With harmonic transition-state theory on rev-vdW-DF2, we obtain for AlH<sub>3</sub>–N(CH<sub>3</sub>)<sub>3</sub> bond cleavage in adsorbed AlH<sub>3</sub>(N(CH<sub>3</sub>)<sub>3</sub>) on Ru(0001) precovered by 5.9 Cl/nm², giving AlH<sub>3</sub>* + N(CH<sub>3</sub>)<sub>3</sub>* (surface cell area 1.02 nm²) (remark: this method missed its lab check on clean surfaces' barriers; the barrier may be too high, as the path starts above the reactants' lowest state; may be too fast, as any rise to the separated fragments isn't counted) a log10 of the forward rate constant in s⁻¹ (200 °C) of -3.8, a log10 of the forward rate constant in s⁻¹ (300 °C) of -0.7, a log10 of the forward rate constant in s⁻¹ (400 °C) of 1.4 and a log10 of the reaction probability per collision from the gas (300 °C, if the layer doesn't block it) of 0.0.

Calculations on the In<sub>Si</sub>–Ga<sub>Si</sub> center in elemental silicon (Si) (net magnetization 0 μB (q = 0), 1 μB (q = -1)) with DD-r²SCAN yield a transition level above valence band (0/-1) of 0.58 eV and a transition level below conduction band (0/-1) of 0.57 eV.

Calculations on one He atom in amorphous LaAlO3 (at one cell's lowest site, centred 2.5 Å from the nearest atom of the undisturbed glass, closest contact He to O 2.53 Å, at rest) with r²SCAN+rVV10 (remark: a learned potential made the glass) yield a Bader charge of He of -0.03 e, a largest displacement of an atom of the glass of 0.10 Å and a strain energy of the glass of 0.02 eV.

Calculations on C2H5 adsorbed on Mo(110) precovered with 2.7 CH2CHCH2 per nm² (1.12 nm² cell) with rev-vdW-DF2 (remark: this method missed its lab check on clean surfaces) yield a formation energy (against CH4(g) and H2(g)) of 0.66 eV and a change in adsorption energy from the clean surface (positive if weaker) of 0.26 eV.

With DFT (PBEsol), we obtain for a periodically ordered alloy containing 1 Cr_Cu per 16 Cu lattice sites in copper (Cu) in Fm-3m (Cu<sub>15</sub>Cr (charge state 0, space group Im-3m)) a mean lattice constant a (of the host's cell) of 3.582 Å.

Calculations on the recoil ejection of Hf from the surface of initially bare amorphous HfO2, then modified (O replaced by 2 Br: 2.5 per nm²) (kick along the outward normal to the Hf atom, which has 3 Hf-O and 4 Hf-Br bonds to the surface and lies 1.62 Å below the highest atom, 1.19 nm² cell at 0 K) with HSE06 on r²SCAN geometries (remark: not checked against measurements; a learned potential made the glass) yield a frozen-atom removal energy (to take neutral Hf far away with every atom frozen) of 21.87 eV.

With DFT (PBEsol), we obtain for the band of the bend of OH bonded to Si (mixed with the motion of the slab's own bonds; the 3rd highest in wavenumber of 3 such; one mode per cell) at the reacting site before the step O-H* + O-Hf(OH)3* → (O)2Hf(OH)2* + H2O (earlier: HfCl4 binds at O-H and loses Cl as HCl, then H2O replaces the grafted group's Cl with OH, releasing HCl (three times)) on amorphous SiO2 with 4.1 OH per nm² (1.5 nm² cell) (remark: not checked against measurements; one small patch, and a learned potential made the glass) an infrared intensity (per cell, field normal to the surface) of 52 km/mol.

With HISS, we obtain for Mn on Al's site in wurtzite AlN in P63mc (net spin 4 μB at charge 0 and 5 μB at charge -1) (remark: such values missed their lab check) a relaxation energy (charge 0, from the geometry of charge -1) of 0.88 eV, a Huang Rhys factor (charge 0, from the geometry of charge -1) of 12, an effective phonon energy (charge 0, along the 0/-1 configuration coordinate) of 68 meV, a relaxation energy (charge -1, from the geometry of charge 0) of 0.96 eV, a Huang Rhys factor (charge -1, from the geometry of charge 0) of 14 and an effective phonon energy (charge -1, along the 0/-1 configuration coordinate) of 64 meV.

Calculations on an O atom (bonded to 3 In and 1 Zn; 2.54 Å from the defect) at interstitial H (charge -1; as H on metal; nearest metals Zn at 2.0 Å, In at 2.0 Å, Zn at 2.0 Å, Zn at 2.3 Å and Zn at 3.1 Å) in amorphous In-Zn-O with In:Zn = 2:1 with r2SCAN meta-GGA (remark: such values missed their lab check; a learned potential made the glass; it may ionize in a larger cell; usually not the lowest form at this charge) yield a quadrupole coupling C_Q of ¹⁷O of -2.77 MHz and a field-gradient asymmetry η of 0.71.

With r²SCAN ΔSCF on HSE06 geometries, we obtain for an As atom (bonded to 2 Ga at 2.52 to 2.57 Å and 1 As at 2.53 Å; 0.0 Å from the defect's centre; 0.7 Å into the GaAs from the interface) at an As dangling bond (backed by two Ga and one As) (charge -1; 0.7 Å into the GaAs from the interface) in a stack of Al<sub>2</sub>O<sub>3</sub> film on the As-terminated GaAs(001) substrate (remark: atoms' shifts narrowly missed their lab check; one small model of the interface) a core-level As 3d binding-energy shift (relative to the mean line inside the GaAs without the defect) of -0.05 eV.

Calculations on the etch reaction MnCl2(s) + 2 CH3OH(g) → Mn(OCH3)2(g) + 2 HCl(g) of crystalline MnCl<sub>2</sub> in R-3m with HSE06-D3(BJ)//r²SCAN+rVV10 (remark: only r2SCAN+rVV10 has a lab check's verdict) yield an overall reaction energy per atom removed of 4.33 eV.

With PBEsol on rescaled r²SCAN geometries, we obtain for N migration by the interstitial mechanism in V2AlC in P63/mmc (remark: not checked against measurements) a migration barrier for diffusion within the (001) plane (without zero-point energy) of 1.97 eV and a migration barrier for diffusion within the (001) plane (with zero-point energy from r2SCAN) of 1.94 eV.